Simulation summary

1. Al3Cu2Ba (P6/mmm): DFT-LDA density of states within about 0.2 eV of the Fermi level 0.394 states/eV per atom
2. TaTi2Ge3 (Pmmm): GGA-PBEsol density of states within about 0.2 eV of the Fermi level 0.700 states/eV per atom, resistivity times mean free path, ρλ (mean over directions) 8.967 10⁻¹⁶ Ω m²
3. Pb6PtPdSr2 (Amm2): GGA-PBEsol density of states within about 0.2 eV of the Fermi level 0.399 states/eV per atom
4. ZnZr4SiC2 (P-6m2): GGA-PBEsol density of states within about 0.2 eV of the Fermi level 0.581 states/eV per atom, shear modulus (Hill average) 64.10 GPa, Young's modulus (Hill average) 166.1 GPa, elastic constant C11 247.8 GPa, elastic constant C12 94.26 GPa, elastic constant C13 80.23 GPa
5. Zn4VTi (F-43m): GGA-PBEsol (remark: not the ground state) density of states within about 0.2 eV of the Fermi level 0.959 states/eV per atom, spin polarisation near the Fermi level -52.70 %, largest spin moment on one atom 1.657 μB
6. Pt2Ta (I4/mmm): HSE06 hybrid DFT density of states within about 0.2 eV of the Fermi level 0.294 states/eV per atom, mean Fermi velocity 6.672 10⁵ m/s
7. Ga2PdLi (Fm-3m): r2SCAN meta-GGA density of states within about 0.2 eV of the Fermi level 0.213 states/eV per atom, mean Fermi velocity 11.22 10⁵ m/s, Drude plasma energy (mean over directions) 7.210 eV, resistivity times mean free path, ρλ (mean over directions) 11.52 10⁻¹⁶ Ω m²
8. ordered Hf0.5Ti0.5Ta2 (F-43m): GGA-PBEsol density of states within about 0.2 eV of the Fermi level 2.232 states/eV per atom, elastic constant C11 159.8 GPa, elastic constant C12 164.9 GPa, elastic constant C44 27.25 GPa, Drude plasma energy (mean over directions) 4.176 eV, resistivity times mean free path, ρλ (mean over directions) 7.107 10⁻¹⁶ Ω m²